Calculations on the point defect Te_Cl (next to 1 Li) in InLiCs2Cl4 (P4mm, tetragonal) (1 in every 16 substituted) with SCAN yield a calculated widest gap near the Fermi level of 2.393 eV and a calculated gap between filled and empty levels of 0.000 eV.
Calculations on the point defect W_Nb in ordered Ta0.5Nb0.5Al3 (P4/mmm, tetragonal) (1 in every 4 substituted) with PBE (remark: doubtful: it includes the strain energy of another functional's geometry) yield a substitution energy of 1.29 eV.
With PBE, we obtain for the Al2CTe(11-20) surface (R3m, rhombohedral) (9.2 Å thin film) a surface energy of 0.40 J/m2.
With GLLB-SC, we obtain for CuAu-ordered In0.5Ga0.5P (P-4m2, tetragonal) a calculated band gap of 1.84 eV. Experiment gives In0.5Ga0.5P (phase not stated) a band gap of 1.8 eV.
Calculations on the point defect V_Sb^× in BiSbSeTe2 (P-1, triclinic) (30-site supercell) with LDA (remark: doubtful) yield a net spin moment of the cell of 0.203 μB and a largest spin moment on one atom of 0.094 μB.
Calculations on the point defect C_N in tetragonal LiH2N (doped with 12.5% carbon) with PBEsol (remark: doubtful) yield a calculated widest gap near the Fermi level of 1.452 eV.
With PBE, we obtain for the (110) surface of Ni2HgSi (P4/mmm) (16.1 Å film) a mean distance to the nearest neighbour of 2.456 Å, a distance between the film's outermost nuclei of 14.96 Å and a shortest distance between two atoms of 2.298 Å.
With LDA, we obtain for the anatase-type IrO2(110) surface (8.2 Å thin film) (remark: doubtful: it includes the strain energy of another functional's geometry) a surface energy of 1.95 J/m2.
Calculations on Hg substituting for Au in AuAg3In (R3m) (under +1.5% of biaxial strain in the (0001) plane, 25% Hg) with PBEsol yield a lattice constant a of 3.024 Å, a lattice constant c of 34.69 Å, a mean distance from the doped site to its 12 nearest neighbours of 2.959 Å and a change in volume per atom of 0.873 %.
Calculations on the Ge5Si2C(11-20) surface (P3m1, trigonal) (3.8 Å thin film) with LDA yield an electron affinity of 4.51 eV.
With PBE, we obtain for the point defect V_Pd^× (14-fold site) in Pd3Al2 (I4/mmm, tetragonal) (aluminum-rich, 25 atoms/cell) a defect formation energy of 0.36 eV.
Calculations on the (10-11) surface of PtAs2 (P-3m1) (15.7 Å film) with r²SCAN yield a work function of 4.80 eV.